{"compound": "(Mg, Ti) co-doped layered hexagonal AlN with 16.7% Mg and 16.7% Ti on the cation sites, layers held flat", "system": "film constrained in plane to the (0001) net of the wurtzite phase, equibiaxial strain -1%, alloy modeled by one Al32Mg8Ti8N48 SQS", "method": "PBEsol", "remark": "not checked against measurements", "ΔE relative to the wurtzite film [meV per formula unit]": 292.0}
{"compound": "layered hexagonal (held flat) AlN with Ca on 16.7% of the cation sites and Hf on 16.7% of the cation sites", "system": "clamped to the wurtzite phase's (0001) plane at -2% biaxial strain, one quasi-random Al32Ca8Hf8N48 cell", "method": "LDA", "remark": "not checked against measurements", "ΔE relative to the wurtzite film [meV per formula unit]": 398.5}